{"formula": "CaMgAuIn", "sg": "Cmc21", "case": "(010) surface, 15.6 Å film", "xc": "PET-OMAD-S (machine-learned potential)", "surface energy per unit area [J/m²]": 0.68}
{"formula": "NpAs", "sg": "Fm-3m", "case": "(001) surface, 5.7 Å film", "xc": "optPBE-vdW", "surface energy per unit area [J/m²]": 0.92}